Simulation summary

MACE-MPA-0 (machine-learned potential) predicts that Zr<sub>5</sub>Al<sub>2</sub>C<sub>3</sub> (R-3m) has a formation energy from the elements of -0.74 eV atom⁻¹. DFT (r2SCAN) predicts that MnInSi (Pnma) has a formation energy from the elements of 0.40 eV atom⁻¹. DFT-PBEsol predicts that RbYIn2I6 (R3) has a formation energy from the elements of -1.19 eV atom⁻¹. DFT (r2SCAN) predicts that Sc2BiS (R-3m) has a formation energy from the elements of -1.42 eV atom⁻¹. hybrid DFT (HSE06) gives Pt4Ni3PdAu4Al4 (I4mm) a formation energy from the elements of -0.58 eV atom⁻¹. DFT (r2SCAN) predicts that Sc<sub>6</sub>GaAl (P-6m2) has a formation energy from the elements of -0.33 eV atom⁻¹. SCAN+rVV10 gives HfZrFe<sub>4</sub> (P-3m1) (remark: doubtful: it includes the strain energy of another functional's geometry) a formation energy from the elements of -0.26 eV atom⁻¹. r2SCAN+D3(BJ) predicts that TaB<sub>2</sub>F<sub>8</sub> (C2/m) has a formation energy from the elements of -2.48 eV atom⁻¹. DFT-PBEsol gives KPbGeO3F (P-6m2) a formation energy from the elements of -1.54 eV atom⁻¹. DFT (r2SCAN) predicts that FeIrO<sub>4</sub> (I4<sub>1</sub>md) (remark: doubtful) has a formation energy from the elements of -1.17 eV atom⁻¹. DFT (LDA) gives In<sub>5</sub>Ga<sub>3</sub>Te<sub>4</sub>Se<sub>4</sub> (P3m1) (remark: doubtful: it includes the strain energy of another functional's geometry) a formation energy from the elements of -0.35 eV atom⁻¹. DFT-PBEsol predicts that La3InN2 (P63/mmc) has a formation energy from the elements of -1.09 eV atom⁻¹.